r²SCAN+rVV10 predicts that the reaction C4H9S* + H2 → BuSH + H* at a full inhibitor layer of butanethiol (bound by BuSH → C4H9S* + ½ H2; 6.1 per nm²) on pristine W(110) (lateral cell area: 1.48 nm²) (remark: this method missed its lab check on layers' densities and losses; a higher saddle may lie on the way; a lower path may exist) has an apparent activation energy relative to the separated reactants of 0.80 eV and a largest on-path barrier, referenced to a local minimum along the path of 1.89 eV.

optB88-vdW//r²SCAN+rVV10 gives the reaction [C4H9S]* + Si2Cl6 → Cl* + [C4H9S]Si(SiCl3)Cl2 at a full inhibitor layer of butanethiol (bound by BuSH → C4H9S* + ½ H2; 5.6 per nm²) on clean (100) surface of TiN (lateral cell area: 1.78 nm²) (remark: not checked against measurements; the reference layer relaxed to a lower form; the top may be a constrained point on the way into the layer) an apparent activation energy relative to the separated reactants of 2.90 eV.

r²SCAN+rVV10 gives the reaction [C4H9O3P]H* + Ru(EtCp)2 → [C4H9O3P]Ru(EtCp)* + EtCpH (Ru(EtCp)2 = bis(ethylcyclopentadienyl)ruthenium) at a full inhibitor layer of butylphosphonic acid (bound by BuPO3H2 → PC4H10O3* + H*; 2.8 per nm²) on model of the native oxide film on cobalt, wurtzite CoO(0001) with bridging OH at a surface density of 5.7 nm⁻² (lateral cell area: 1.40 nm²) (remark: not checked against measurements; an unconfirmed saddle) an apparent activation energy relative to the separated reactants of 1.19 eV and an energy barrier with respect to the adsorbed state of 2.18 eV.

r²SCAN+rVV10 gives the reaction N-H* + Ru(EtCp)2 → N-Ru(EtCp)* + EtCpH (Ru(EtCp)2 = bis(ethylcyclopentadienyl)ruthenium) on aminated (001) surface of monoclinic HfO2 with bridging NH2 and OH densities of 3.8 and 3.8 nm⁻², respectively (lateral cell area: 1.06 nm²) (remark: this method missed its lab check on barriers; the slab has a lower form) an apparent activation energy relative to the separated reactants of 1.58 eV.

optB88-vdW//r²SCAN+rVV10 predicts that the reaction O-H* + Hf(NMe2)4 → O-Hf(NMe2)3* + HNMe2 (Hf(NMe2)4 = tetrakis(dimethylamido)hafnium) at a full inhibitor layer of 3-hexyne (bound by hexyne → C6H10*; 0.6 per nm²) on non-crystalline RuO2 skin on Ru(0001) carrying 3.8 OH groups per nm² (native oxide of ruthenium, modelled) (lateral cell area: 1.57 nm²) (remark: not checked against measurements; an unconfirmed saddle; its electronic state is in doubt; one patch of a glass that a learned potential made) has an apparent activation energy relative to the separated reactants of -2.43 eV, an energy barrier with respect to the adsorbed state of 0.60 eV and an increase in TS energy caused by the inhibitor, relative to the uninhibited surface, each at its best site of 0.79 eV.

r²SCAN+rVV10 gives the reaction [C2H5O]* + HfCl4 → Cl* + [C2H5O]HfCl3 at a full inhibitor layer of ethanol (bound by EtOH + OH* → C2H5O* + H2O; 5.6 per nm²), less one molecule per cell, on Cu2O(100) with 5.6 bridging OH per nm² (a model of copper's native oxide) (1.43 nm² cell) (remark: not checked against measurements; from a constrained structure, not a true saddle; the top may be a constrained point on the way into the layer) an apparent activation energy relative to the separated reactants of -0.04 eV.

optB88-vdW//r²SCAN+rVV10 gives the reaction [C8H17O3P]H* + RuO4 → [C8H17O3P]RuO3(OH)* at a full inhibitor layer of octylphosphonic acid (bound by OctPO3H2 → PC8H18O3* + ½ H2; 5.4 per nm²), less one molecule per cell, on bare Cu(111) (1.48 nm² cell) (remark: not checked against measurements; the reference layer relaxed to a lower form; the top may be a constrained point on the way into the layer) an apparent activation energy relative to the separated reactants of -0.15 eV.

rev-vdW-DF2//r²SCAN+rVV10 predicts that the reaction [C4H9S]* + Hf(MeCp)2Me2 → Me* + [C4H9S]Hf(MeCp)2Me (Hf(MeCp)2Me2 = dimethylbis(methylcyclopentadienyl)hafnium) at a full inhibitor layer of butanethiol (bound by BuSH → C4H9S* + ½ H2; 5.7 per nm²) on pristine Ru(0001) (lateral cell area: 1.57 nm²) (remark: not checked against measurements; a structure isn't fully relaxed; an inhibitor lifts off the surface, over an unknown barrier; from a constrained structure, not a true saddle) has an apparent activation energy relative to the separated reactants of 3.34 eV and an energy barrier with respect to the adsorbed state of 3.86 eV.

rev-vdW-DF2//r²SCAN+rVV10 gives the reaction O-[C3H9Si]* + TiI4 → O-TiI3* + [C3H9Si]I at a full inhibitor layer of (dimethylamino)trimethylsilane (bound by SiMe3(NMe2) + H* → SiC3H9* + C2H7N; 2.8 per nm²), less one molecule per cell, on OH-terminated amorphous SiO2 (4.1 OH nm⁻²) (lateral cell area: 1.45 nm²) (remark: not checked against measurements; one patch of a glass that a learned potential made; the slab has a lower form) an apparent activation energy relative to the separated reactants of 1.81 eV, an energy barrier with respect to the adsorbed state of 2.32 eV, a reaction energy from the separated reactants to the adsorbed products of 0.18 eV and an energy of the separated products relative to the separated reactants of 0.11 eV.

r²SCAN+rVV10 gives the reaction Si-H* + MoCl5 → Si-MoCl4* + HCl on (OH + H)/Si(100)-(2×1) (1 OH and 1 H per dimer, all OH on the same side of the row) (lateral cell area: 1.18 nm²) (remark: this method missed its lab check on barriers; a lower path may exist) an apparent activation energy relative to the separated reactants of -0.26 eV.

r²SCAN+rVV10 gives the reaction MoO2Cl2 → MoO2Cl* + Cl* at a full inhibitor layer of aniline (bound by aniline → C6H6N* + ½ H2; 3.9 per nm²), less one molecule per cell, on molybdenum (110) surface with an ordered (2×1) oxygen adlayer in three-fold hollows at half-monolayer coverage (lateral cell area: 1.82 nm²) (remark: not checked against measurements; a higher saddle may lie on the way; the inhibitors move aside, over an unknown barrier) an apparent activation energy relative to the separated reactants of -0.52 eV, an energy barrier with respect to the adsorbed state of 1.61 eV and an increase in TS energy caused by the inhibitor, relative to the uninhibited surface, each at its best site of 1.61 eV.

r²SCAN+rVV10 predicts that the reaction N-H* + Hf(NMe2)4 → N-Hf(NMe2)3* + HNMe2 (Hf(NMe2)4 = tetrakis(dimethylamido)hafnium) on θ-TaN(0001) (full NH layer at the lattice positions of the next N) (lateral cell area: 0.89 nm²) (remark: this method missed its lab check on barriers; crowded by its periodic images; its electronic state is in doubt) has an apparent activation energy relative to the separated reactants of -0.31 eV.

ωB97M-V//r²SCAN+rVV10 predicts that the reaction Ru(tmm)(CO)3 → Ru(tmm)(CO)2* + CO (Ru(tmm)(CO)3 = tricarbonyl(trimethylenemethane)ruthenium) at a full inhibitor layer of pinacolborane (bound by HBpin + H* → BC6H12O2* + H2; 1.7 per nm²), less one molecule per cell, on a-Si3N4 surface bearing 4.3 NH2 groups and 4.3 NH groups per nm² (lateral cell area: 1.16 nm²) (remark: not checked against measurements; an unconfirmed saddle; its edge-sharing tetrahedra may be unusually reactive; one patch of a glass that a learned potential made; the slab has a lower form) has an apparent activation energy relative to the separated reactants of 0.82 eV, an energy barrier with respect to the adsorbed state of 1.72 eV and an increase in TS energy caused by the inhibitor, relative to the uninhibited surface, each at its best site of -0.03 eV.

HSE06-D3(BJ)//r²SCAN+rVV10 predicts that the reaction O-H* + Ru(EtCp)2 → O-Ru(EtCp)* + EtCpH (Ru(EtCp)2 = bis(ethylcyclopentadienyl)ruthenium) at a full inhibitor layer of 3-hexyne (bound by hexyne + H* → C6H11*; 2.7 per nm²), less one molecule per cell, on amorphous MoO3 with 4.1 OH per nm² (a model of molybdenum's native oxide) (1.46 nm² cell) (remark: not checked against measurements; an unconfirmed saddle; one patch of a glass that a learned potential made) has an apparent activation energy relative to the separated reactants of 1.86 eV, an energy barrier with respect to the adsorbed state of 2.70 eV and an increase in TS energy caused by the inhibitor, relative to the uninhibited surface, each at its best site of 2.00 eV.